- zinc-blende GaAs (F-43m), B on Ga's site next to Ga on As's site, charge +1, spin 1/2, about Cs symmetry, nucleus: As with 1 B at 2.14 Å and 3 Ga at 2.47 to 2.49 Å, 3.47 Å from the atom with the most spin, mean of 2 alike: DD-PBE0 on HSE06 geometries (remark: probably depends on the cell's size) eQV_zz/h at the ⁷⁵As nucleus 21.8 MHz, spin-up minus spin-down electron count in the atom's Voronoi cell 0.010 electrons